Ni2ScIn2SnO8 [C2/m, No. 12] by DFT (r2SCAN) => formation energy per atom -1.88 eV atom⁻¹
Nd9Th [P4/m, No. 83] by r²SCAN+rVV10 => formation energy per atom 0.03 eV atom⁻¹
ZnNb4Se8 [F-43m] by r²SCAN+rVV10 => formation energy per atom -0.97 eV atom⁻¹
Sc4AlP5 [I4/m, No. 87] by DFT (r2SCAN) => formation energy per atom -1.37 eV atom⁻¹
KFeAlH6 [C2/m, No. 12] by r²SCAN+rVV10 => formation energy per atom -0.21 eV atom⁻¹
W2O3(PO4)2 [R-3m, No. 166] by r²SCAN+U => formation energy per atom -2.22 eV atom⁻¹
Cs8Ga27Sb19 [R3, No. 146] by r²SCAN+rVV10 => formation energy per atom -0.37 eV atom⁻¹
AcHO [P4/nmm, No. 129] by DFT (r2SCAN) => formation energy per atom -2.32 eV atom⁻¹
B3ON2F [P2_12_12_1, No. 19] by r²SCAN+rVV10 => formation energy per atom -1.98 eV atom⁻¹
ZnSc5N6 [R3m] by DFT (r2SCAN) => formation energy per atom -1.69 eV atom⁻¹
Tl3SbS3 [R3m] by r²SCAN+rVV10 => formation energy per atom -0.43 eV atom⁻¹
Cu2Ti3Nb2O12 [P2_1/c, No. 14], NSP calculation by hybrid DFT (HSE06) => formation energy per atom -2.58 eV atom⁻¹
K2WOF6 [Cm, No. 8] by r²SCAN+U+rVV10 => formation energy per atom -2.92 eV atom⁻¹
Zr3Al3C5 [P6_3/mmc, No. 194] by DFT (r2SCAN) => formation energy per atom -0.69 eV atom⁻¹
NaAg3Sc4S8 [R-3m, No. 166] by HSEsol => formation energy per atom -1.54 eV atom⁻¹
Pb5SnTe6 [P-3m1, No. 164] by vdW-DF-cx => formation energy per atom -0.35 eV atom⁻¹
tetragonal BaC2 [I4/mmm] by rev-vdW-DF2 => formation energy per atom 0.00 eV atom⁻¹; vs measured: formation enthalpy = -18 kcal/mol (298 K)
Zn5BeSe4Br4 [Cmm2, No. 35] by hybrid DFT (HSE06) => formation energy per atom -0.95 eV atom⁻¹
Li4CuHgGe2 [P-4m2] by r²SCAN+rVV10 => formation energy per atom -0.33 eV atom⁻¹
PrNiC2 [Amm2, No. 38] by DFT (r2SCAN) => formation energy per atom -0.33 eV atom⁻¹
TaV2O6 [P4_2/mnm, No. 136] by r²SCAN+U => formation energy per atom -2.79 eV atom⁻¹
LiLa3Y3Al3Se14 [P1] by r²SCAN+rVV10 => formation energy per atom -1.84 eV atom⁻¹
PbBi2MgTi2O9 [P3c1, No. 158] by hybrid DFT (HSE06) => formation energy per atom -2.16 eV atom⁻¹
KNbS2 [P-6m2] by r²SCAN+rVV10 => formation energy per atom -1.43 eV atom⁻¹